Computed values

When the gas-phase reaction Si(vinyl)F3 → SiHF3 + C2H2 is calculated with PBE0-D3(BJ) (remark: not checked against measurements), the one-step enthalpic barrier at 298 K is 373.6 kJ/mol and the entropy of activation at 298 K and 1 bar (one step) is -7 J/(mol K).
When O2 adsorbed on the (10-12) facet of NbSi2 with Si as the terminating layer is calculated with optB88-vdW//rev-vdW-DF2 (remark: the same calculation in rev-vdW-DF2 missed its lab check on binding energies; some starts fell apart, so it may be short-lived), the ΔG_ads (harmonic approximation, 200 °C, 10 Pa) is -1.53 eV, the ΔG_ads (harmonic approximation, 300 °C, 10 Pa) is -1.29 eV and the ΔG_ads (harmonic approximation, 400 °C, 10 Pa) is -1.05 eV.